Computed values

PBE run on elemental silicon-XII(10-11) surface, 15.1 Å film with H-terminated surfaces finished: distance between the film's outermost nuclei other than H = 14.09 Å, shortest distance between two atoms other than H = 2.326 Å